We ran transition-state theory on optB88-vdW//r2SCAN+rVV10 on the reaction Hf(NEtMe)4 → Hf(NEtMe)3* + NEtMe* (Hf(NEtMe)4 = tetrakis(ethylmethylamido)hafnium) at a full inhibitor layer of bis(dimethylamino)dimethylsilane (bound by SiMe2(NMe2)2 → SiC4H12N* + C2H6N*; 1.3 per nm²) on clean W(110) surface (1.48 nm² periodic slab, gas held at 10 Pa) (remark: not checked against measurements; an unconfirmed saddle; the inhibitors move aside, over an unknown barrier; the top may be a constrained point on the way into the layer; with estimated vibrations) and found that its log10 of the first-order rate constant for reaction of the adsorbed species, in s⁻¹, at 250 °C is -17.8.
When the reaction HfI4 → HfI3* + I* on amorphous WO3 with an OH density of 4.1 nm⁻², as a model of native W oxide (1.46 nm² periodic slab, gas held at 10 Pa) is calculated with transition-state theory on rev-vdW-DF2//r2SCAN+rVV10 (remark: this method missed its lab check on sticking probabilities; from a constrained structure, not a true saddle; one patch of a glass that a learned potential made; with estimated vibrations), the log10 of the first-order rate constant for reaction of the adsorbed species, in s⁻¹, at 250 °C is 10.7.
When the reaction RuO4 → RuO4* (with its Ru=O added across a bond of the surface's Si, which opens) on amorphous SiO2 with 4.1 Si-CH3 per nm² (1.45 nm² cell, gas at 10 Pa) is calculated with transition-state theory on rev-vdW-DF2//r2SCAN+rVV10 (remark: this method missed its lab check on sticking probabilities; a lower, reacted state exists; may include the release of crowding strain; one patch of a glass that a learned potential made; the slab may have a lower form; with estimated vibrations), the log10 of the first-order rate constant for reaction of the adsorbed species, in s⁻¹, at 250 °C is -5.2.
When the reaction O-[C3H9Si]* + HfCp2Cl2 → O-Hf(C5H5)2Cl* + [C3H9Si]Cl (HfCp2Cl2 = dichlorobis(cyclopentadienyl)hafnium) at a full inhibitor layer of (dimethylamino)trimethylsilane (bound by SiMe3(NMe2) + H* → SiC3H9* + C2H7N; 2.5 per nm²) on OH-terminated amorphous HfO2 (6.7 OH nm⁻²) (1.19 nm² periodic slab, gas held at 10 Pa) is calculated with transition-state theory on rev-vdW-DF2//r2SCAN+rVV10 (remark: not checked against measurements; a higher saddle may lie on the way; an unconfirmed saddle; one patch of a glass that a learned potential made; with estimated vibrations), the log10 of the first-order rate constant for reaction of the adsorbed species, in s⁻¹, at 250 °C is -19.6.
When the reaction [C2H5O]* + Mo(PhEt)2 → [C2H5O]Mo(PhEt)* + PhEt (Mo(PhEt)2 = bis(ethylbenzene)molybdenum) at a full inhibitor layer of ethanol (bound by EtOH → C2H5O* + ½ H2; 6.7 per nm²) on pristine (100) surface of TiN (1.78 nm² periodic slab, gas held at 10 Pa) is calculated with transition-state theory on rev-vdW-DF2//r2SCAN+rVV10 (remark: not checked against measurements; from a constrained structure, not a true saddle; its electronic state is in doubt; with estimated vibrations), the log10 of the first-order rate constant for reaction of the adsorbed species, in s⁻¹, at 250 °C is -21.5.
When the reaction Ru(tmm)(CO)3 → Ru(tmm)(CO)2* + CO (Ru(tmm)(CO)3 = tricarbonyl(trimethylenemethane)ruthenium) at a full inhibitor layer of butanethiol (bound by BuSH + OH* → C4H9S* + H2O; 2.7 per nm²), less one molecule per cell, on OH-terminated amorphous TiO2 (4.1 OH nm⁻²) (1.46 nm² periodic slab, gas held at 10 Pa) is calculated with transition-state theory on ωB97M-V//r2SCAN+rVV10 (remark: not checked against measurements; from a constrained structure, not a true saddle; one patch of a glass that a learned potential made; with estimated vibrations), the log10 of the first-order rate constant for reaction of the adsorbed species, in s⁻¹, at 250 °C is -5.6.
We ran transition-state theory on HSE06-D3(BJ)//r2SCAN+rVV10 on the reaction HfCp(NMe2)3 → Hf(C5H5)(NMe2)2* + NMe2* (HfCp(NMe2)3 = (cyclopentadienyl)tris(dimethylamido)hafnium) on amorphous Ta2O5 with 4.7 OH per nm² (1.27 nm² cell, gas at 10 Pa) (remark: r2SCAN+rVV10 missed its lab check on sticking probabilities; one patch of a glass that a learned potential made; the slab has a lower form; with estimated vibrations) and found that its log10 of the first-order rate constant for reaction of the adsorbed species, in s⁻¹, at 250 °C is 9.9.
We ran transition-state theory on ωB97M-V//r2SCAN+rVV10 on the reaction Zr(NMe2)4 → Zr(NMe2)3* + NMe2* (with further changes of bonds; Zr(NMe2)4 = tetrakis(dimethylamido)zirconium) on hydroxylated monoclinic ZrO2(-111), with 4.5 bridging OH per nm² (1.33 nm² cell, gas at 10 Pa) (remark: r2SCAN+rVV10 missed its lab check on sticking probabilities; a lower path may exist; includes a rearrangement of the surface; with estimated vibrations) and found that its log10 of the first-order rate constant for reaction of the adsorbed species, in s⁻¹, at 250 °C is -0.2.
When the reaction N-H* + Mo(C6H6)2 → N-Mo(C6H6)(C6H6·H)* on amorphous Si3N4 with 4.3 NH2 and 4.3 NH per nm² (1.16 nm² cell, gas at 10 Pa) is calculated with transition-state theory on optB88-vdW//r2SCAN+rVV10 (remark: r2SCAN+rVV10 missed its lab check on sticking probabilities; a lower path may exist; an approximate top, which may be no true saddle; its edge-sharing tetrahedra may be unusually reactive; one patch of a glass that a learned potential made; the slab has a lower form), the log10 of the first-order rate constant for reaction of the adsorbed species, in s⁻¹, at 250 °C is -4.2.
When the reaction MoO2Cl2 → MoO2Cl* + Cl* on amorphous MoO3 slab with a surface OH density of 4.1 per nm², modeling the native oxide on molybdenum (1.46 nm² periodic slab, gas held at 10 Pa) is calculated with transition-state theory on HSE06-D3(BJ)//r2SCAN+rVV10 (remark: r2SCAN+rVV10 missed its lab check on sticking probabilities; a lower path may exist; from a constrained structure, not a true saddle; one patch of a glass that a learned potential made; with estimated vibrations), the log10 of the first-order rate constant for reaction of the adsorbed species, in s⁻¹, at 250 °C is 7.9.
When the reaction HfCpCl3 → HfCl3* + C5H5* (HfCpCl3 = trichloro(cyclopentadienyl)hafnium) at a full inhibitor layer of aniline (bound by aniline → C6H6N* + ½ H2; 5.4 per nm²) on clean Cu(111) surface (1.48 nm² periodic slab, gas held at 10 Pa) is calculated with transition-state theory on optB88-vdW//r2SCAN+rVV10 (remark: not checked against measurements; a surface atom is drawn up, over an unknown barrier; from a constrained structure, not a true saddle; with estimated vibrations), the log10 of the first-order rate constant for reaction of the adsorbed species, in s⁻¹, at 250 °C is -17.7.
When the reaction SiH4 → SiH3* + H* (opening one of the surface's Si-Ge bonds) on Si0.5Ge0.5(100)-(2×1), with one Cl on each dimer atom (1.22 nm² cell, gas at 10 Pa) is calculated with transition-state theory on optB88-vdW//r2SCAN+rVV10 (remark: r2SCAN+rVV10 missed its lab check on sticking probabilities; one random arrangement of the alloy; with estimated vibrations), the log10 of the first-order rate constant for reaction of the adsorbed species, in s⁻¹, at 250 °C is -7.1.
We ran transition-state theory on optB88-vdW//r2SCAN+rVV10 on the reaction BuSH → SBu* + H* (by S-H scission, opening one of the surface's Si-N bonds; BuSH = butanethiol) on amorphous Si2N2O with 1.7 NH2, 3.4 OH and 3.4 NH per nm² (1.18 nm² cell, gas at 10 Pa) (remark: r2SCAN+rVV10 missed its lab check on sticking probabilities; its edge-sharing tetrahedra may be unusually reactive; one patch of a glass that a learned potential made; the slab has a lower form; with estimated vibrations) and found that its log10 of the first-order rate constant for reaction of the adsorbed species, in s⁻¹, at 250 °C is -3.1.
We ran transition-state theory on rev-vdW-DF2//r2SCAN+rVV10 on the reaction aniline → C6H6N* + H* (by C-H scission) on bare NiAl(110) (0.92 nm² cell, gas at 10 Pa) (remark: this method missed its lab check on sticking probabilities; with estimated vibrations) and found that its log10 of the first-order rate constant for reaction of the adsorbed species, in s⁻¹, at 250 °C is 2.2.
We ran transition-state theory on rev-vdW-DF2//r2SCAN+rVV10 on the reaction HfCpCl3 → C5H4Cl3Hf* + H* (by C-H scission; HfCpCl3 = trichloro(cyclopentadienyl)hafnium) at a full inhibitor layer of (dimethylamino)trimethylsilane (bound by SiMe3(NMe2) → SiC5H14N* + ½ H2; 1.9 per nm²) on clean Ru(0001) surface (1.57 nm² periodic slab, gas held at 10 Pa) (remark: not checked against measurements; from a constrained structure, not a true saddle; the inhibitors move aside, over an unknown barrier; the top may be a constrained point on the way into the layer; with estimated vibrations) and found that its log10 of the first-order rate constant for reaction of the adsorbed species, in s⁻¹, at 250 °C is 3.4.
We ran transition-state theory on ωB97M-V//r2SCAN+rVV10 on the reaction O-[C3H9Si]* + Mo(MeCp)(CO)2(NO) → O-Mo(CO)2(NO)* + [C3H9Si]MeCp (Mo(MeCp)(CO)2(NO) = dicarbonyl(methylcyclopentadienyl)(nitrosyl)molybdenum) at a full inhibitor layer of (dimethylamino)trimethylsilane (bound by SiMe3(NMe2) + H* → SiC3H9* + C2H7N; 2.7 per nm²) on OH-terminated amorphous Al2O3 (7.2 OH nm⁻²) (1.11 nm² periodic slab, gas held at 10 Pa) (remark: not checked against measurements; one patch of a glass that a learned potential made; the slab has a lower form; with estimated vibrations) and found that its log10 of the first-order rate constant for reaction of the adsorbed species, in s⁻¹, at 250 °C is -20.6.
When the reaction Mo(MeCp)(CO)2(NO) → O* + C8H7MoNO2* (Mo(MeCp)(CO)2(NO) = dicarbonyl(methylcyclopentadienyl)(nitrosyl)molybdenum) at a full inhibitor layer of (dimethylamino)trimethylsilane (bound by SiMe3(NMe2) → SiC5H14N* + ½ H2; 2.0 per nm²), less one molecule per cell, on clean Mo(110) surface (1.54 nm² periodic slab, gas held at 10 Pa) is calculated with transition-state theory on optB88-vdW//r2SCAN+rVV10 (remark: not checked against measurements; an unconfirmed saddle; with estimated vibrations), the log10 of the first-order rate constant for reaction of the adsorbed species, in s⁻¹, at 250 °C is 12.4.
When the reaction Si-H* + SiHCl3 → Si-SiHCl2* + HCl on H–Si(110) (every top-layer Si singly H-terminated) (1.25 nm² periodic slab, gas held at 10 Pa) is calculated with transition-state theory on ωB97M-V//r2SCAN+rVV10 (remark: r2SCAN+rVV10 missed its lab check on sticking probabilities; with estimated vibrations), the log10 of the first-order rate constant for reaction of the adsorbed species, in s⁻¹, at 250 °C is -15.3.
We ran transition-state theory on optB88-vdW//r2SCAN+rVV10 on the reaction [C2H3O2]* + Hf(NMe2)4 → NMe2* + [C2H3O2]Hf(NMe2)3* (Hf(NMe2)4 = tetrakis(dimethylamido)hafnium) at a full inhibitor layer of acetic acid (bound by AcOH → C2H3O2* + H*; 3.2 per nm²), less one molecule per cell, on clean C54-TiSi2(001) surface (1.57 nm² periodic slab, gas held at 10 Pa) (remark: not checked against measurements; an unconfirmed saddle; the slab has a lower form; with estimated vibrations) and found that its log10 of the first-order rate constant for reaction of the adsorbed species, in s⁻¹, at 250 °C is -0.8.